Computed values

Task: estimate the DD-r2SCANH result for trigonal LaSc2LuO6 (P3m1).
Answer: calculated E_gap 5.9 eV